Calculated properties

According to r2SCAN meta-GGA, the (110) surface of MnFe2Ni2 in P4/mmm (6.9 Å film) has a ⟨dNN⟩ of 2.439 Å, a film thickness measured between the outermost atomic centers of 6.229 Å and a closest atom–atom distance of 2.361 Å. At the r2SCAN meta-GGA level, a (110)-oriented TiTa2Mo3 surface in No. 123 (d_slab = 4.5 Å) shows a ⟨dNN⟩ of 2.620 Å, a film thickness measured between the outermost atomic centers of 2.141 Å and a closest atom–atom distance of 2.602 Å. At the r2SCAN meta-GGA level, a (100)-oriented K2NaCdF6 surface in No. 87 (d_slab = 12.0 Å) shows a ⟨dNN⟩ of 2.224 Å, a film thickness measured between the outermost atomic centers of 11.10 Å and a closest atom–atom distance of 2.048 Å. According to DFT (PBEsol), a (010)-oriented PdAu4Al surface in No. 38 (d_slab = 8.0 Å) has a ⟨dNN⟩ of 2.594 Å, a film thickness measured between the outermost atomic centers of 6.113 Å and a closest atom–atom distance of 2.475 Å. At the r2SCAN meta-GGA level, a (110)-oriented ZrTi2Mn surface in No. 123 (d_slab = 6.4 Å) shows a ⟨dNN⟩ of 2.596 Å, a film thickness measured between the outermost atomic centers of 4.294 Å and a closest atom–atom distance of 2.449 Å. At the r2SCAN meta-GGA level, a (10-11)-oriented PdAu2Zn2 surface in No. 166 (d_slab = 10.8 Å) shows a ⟨dNN⟩ of 2.588 Å, a film thickness measured between the outermost atomic centers of 9.775 Å and a closest atom–atom distance of 2.540 Å. According to r2SCAN meta-GGA, a (10-10)-oriented Cu7Zn2 surface in No. 189 (d_slab = 12.0 Å) has a ⟨dNN⟩ of 2.452 Å, a film thickness measured between the outermost atomic centers of 10.37 Å and a closest atom–atom distance of 2.416 Å. At the HSE06 hybrid DFT level, a (110)-oriented PdTl2F6 surface in No. 225 (d_slab = 9.0 Å) shows a ⟨dNN⟩ of 2.133 Å, a film thickness measured between the outermost atomic centers of 8.544 Å and a closest atom–atom distance of 1.896 Å. At the r2SCAN meta-GGA level, a (010)-oriented BaMgAuGa2 surface in No. 44 (d_slab = 11.4 Å) shows a ⟨dNN⟩ of 2.803 Å, a film thickness measured between the outermost atomic centers of 9.424 Å and a closest atom–atom distance of 2.560 Å. At the DFT (PBEsol) level, a film, in (100) orientation, of BaCoSi2 (about 10 Å thick, orientation given in the ordered crystal's axes, with calcium in place of the outermost barium) shows a ⟨dNN⟩ of 2.493 Å, a thickness between the outermost atoms of 7.786 Å and a substituent–host nearest-neighbor distance in the film of 3.038 Å. According to r2SCAN meta-GGA, a (11-20)-oriented Sr2CuSi surface in No. 160 (d_slab = 8.3 Å) has a ⟨dNN⟩ of 2.693 Å, a film thickness measured between the outermost atomic centers of 6.524 Å and a closest atom–atom distance of 2.298 Å. At the DFT (PBEsol) level, a (010)-oriented TiCu2 surface in No. 63 (d_slab = 6.8 Å) shows a ⟨dNN⟩ of 2.512 Å, a film thickness measured between the outermost atomic centers of 4.733 Å and a closest atom–atom distance of 2.486 Å.